formula & case & functional & remark & result \\
\hline
thermal MoSi₂ ALD cycle MoOCl₄/purge/SiH₃Cl/purge on Si-terminated hex-MoSi₂(10-11) & doses: 10 Pa for 2 s then 100 Pa for 10 s, with 5 s purges & a mean-field microkinetic model on optB88-vdW//rev-vdW-DF2 (worse than guessing on published processes) & this model missed its lab check; some by-products' volatility is assumed; saturation is unsure, as dense layers rebuild the surface; no growth of MoSi2; that may be false, as this functional puts deposition too far uphill; the amount may depend on the film's assumed reach & net GPC (Mo, 300 °C) 0.00 atoms/nm²; net GPC (Si, 300 °C) 0.00 atoms/nm² \\
Mo thermal ALD on Mo(321) with Mo(CO)₆ as the precursor and HCOOH as the co-reactant & doses: 10 Pa for 2 s then 100 Pa for 10 s, with 5 s purges & a mean-field microkinetic model on r2SCAN+rVV10//rev-vdW-DF2 (worse than guessing on published processes) & this model missed its lab check; every site acts as a step edge in the model; the model has no sink for the precursor's carbon, so any that stays limits growth; saturation is unsure, as dense layers rebuild the surface; unlimited, CVD-like growth from an endless supply of gas, with solid C favoured; the precursor alone deposits more if its residues can form a compound; not yet steady & net GPC (Mo, 200 °C) 6.9 atoms/nm² \\